{"compound": "diamond cubic Si", "space_group": "Fd-3m", "system": "chromium-carbon pair (Cr_i–C_Si), net spin 5 μB at charge +1 and 4 μB at charge 0, in a metastable form at charge 0", "method": "hybrid DFT (HSE06)", "remark": "the pair isn't bound at some charges; a lower electronic state isn't ruled out", "generalized coordinate change ΔQ, charge states +1/0 [amu^½ Å]": 1.10, "maximum displacement of any atom between the q = +1 and q = 0 geometries [Å]": 0.10}
{"compound": "A-type La2O3", "system": "tin dopant on a lanthanum site, net spin 0 μB at charge +1 and 1 μB at charge 0, in a metastable form at charge +1", "method": "hybrid DFT (HSE06)", "remark": "one charge is never the lowest (negative U)", "generalized coordinate change ΔQ, charge states +1/0 [amu^½ Å]": 3.72, "maximum displacement of any atom between the q = +1 and q = 0 geometries [Å]": 0.20}
{"compound": "4H-SiC", "system": "phosphorus-magnesium pair (P_C–Mg_Si), on the quasi-cubic site of C and the quasi-cubic site of Si, net spin 3 μB at charge +2 and 2 μB at charge +1", "method": "hybrid DFT (HSE06)", "remark": "the spin is unsure", "generalized coordinate change ΔQ, charge states +2/+1 [amu^½ Å]": 0.90, "maximum displacement of any atom between the q = +2 and q = +1 geometries [Å]": 0.07}
{"compound": "O vacancy near the interface of HfO2/SiO2 on Si(001) (model 2)", "system": "4.6 Å into the amorphous HfO2 from interface 3, the second interface of SiO2 with HfO2, at a site bonded to 3 Hf", "method": "hybrid DFT (HSE06)", "remark": "one site in one model; one charge is only metastable; the glass itself may hold the carrier; a lower structure may be missing; this method missed its lab check; includes rebonding", "offset ΔQ of the potential energy minima in the configuration coordinate diagram, +2/0 [amu^½ Å]": 26.0}
{"compound": "zinc-blende InP", "system": "indium-on-phosphorus antisite, net spin 1 μB at charge -1 and 0 μB at charge -2", "method": "DFT (r2SCAN)", "remark": "one charge would lose its carrier to a band", "generalized coordinate change ΔQ, charge states -1/-2 [amu^½ Å]": 3.22, "maximum displacement of any atom between the q = -1 and q = -2 geometries [Å]": 0.13}
{"compound": "alpha-quartz SiO2", "space_group": "P3221", "system": "Ag on Si's site, net spin 1 μB at charge -2 and 0 μB at charge -3, in a metastable form at charge -2", "method": "hybrid DFT (HSE06)", "remark": "an unsure charge correction", "generalized coordinate change ΔQ, charge states -2/-3 [amu^½ Å]": 11.21, "maximum displacement of any atom between the q = -2 and q = -3 geometries [Å]": 0.92}
{"compound": "diamond-cubic Ge", "space_group": "Fd-3m", "system": "B on Ge's site next to N on Ge's site, net spin 0 μB at charge 0 and 1 μB at charge -1", "method": "HISS", "remark": "the pair isn't bound at some charges", "generalized coordinate change ΔQ, charge states 0/-1 [amu^½ Å]": 1.28, "maximum displacement of any atom between the q = 0 and q = -1 geometries [Å]": 0.10}
{"compound": "ZnTe", "space_group": "F-43m", "system": "Fe on Zn's site, net spin 4 μB at charge 0 and 3 μB at charge -1", "method": "hybrid DFT (HSE06)", "generalized coordinate change ΔQ, charge states 0/-1 [amu^½ Å]": 1.91, "maximum displacement of any atom between the q = 0 and q = -1 geometries [Å]": 0.05}